Q: What does r²SCAN+rVV10 give for the reaction Ga-O + HCl → Ga-Cl + H-O of one molecule with one Ga-O bond in amorphous Ga2O3 (at one 1.84 Å bond picked as typical, with the attacked Ga bonded to 4 O, and the leaving O to 3 Ga at angles of 114° and 114° to the bond, in the product) (remark: a learned potential made the glass; other bonds change too; the molecule falls apart with no barrier; the attacked bond doesn't fully break)?
A: The Bader charge on Ga at the site of attack is 1.94 e, the net Bader charge on the departing O is -1.31 e, the QTAIM charge of the molecule's Cl atom is -0.69 e and the Bader charge on the transferred H atom is 0.65 e.